Computed values

With r2SCAN, we obtain for Hf2TiNi4Sb4 in I-42m an electron density of states mass of 2.1 m_e, an effective density of conduction states at 300 K of 7.9e+19 per cm³, a distance to the next conduction band of 0.00 eV, a hole mass of 0.65 m_e, a hole density of states mass of 1.9 m_e and an effective density of valence states at 300 K of 6.8e+19 per cm³. Calculations on RhSnV6 in Pm-3 with r2SCAN yield a colour CIELAB (L*) of 84, a colour CIELAB (a*) of 1, a colour CIELAB (b*) of 3 and a colour CIELAB (C*) of 3. Calculations on B6Nb2TiV2 in Cmmm with r2SCAN yield a mean Bader charge (Ti) of 1.55 e, a mean Bader charge (Nb) of 1.12 e, a mean Bader charge (V) of 1.03 e and a mean Bader charge (B) of -0.98 e. Calculations on C24H26Cl2CoN4O16 in P-1 with r2SCAN+rVV10 yield a quadrupole coupling size (Cl) of 2.03 MHz and a highest NQR line (Cl) of 1.14 MHz.